{"formula": "CeZnMg", "sg": "P63/mmc", "xc": "SevenNet-l3i5 (machine-learned potential)", "polycrystalline shear modulus in the Voigt-Reuss-Hill approximation [GPa]": 24.75, "isotropic Young's modulus in the Voigt–Reuss–Hill (VRH) scheme [GPa]": 61.98, "elastic modulus C11 [GPa]": 94.04, "elastic modulus C12 [GPa]": 36.99, "elastic modulus C13 [GPa]": 20.02, "elastic modulus C33 [GPa]": 53.59}